Computed values

Crystal, Symmetry, Theory, Remark, Energy of formation [eV per atom]
RbMgTlF₄, I4mm, RPA@r²SCAN, -, -3.02
Rb₂AuBr, P4/mmm, WC, -, -0.98
ScPdIn₂, P4/mmm, PET-MAD-S 1.6 (machine-learned potential), -, -0.55
AuS2Cl, C2221, PBEsol, doubtful: it includes the strain energy of another functional's geometry, -0.16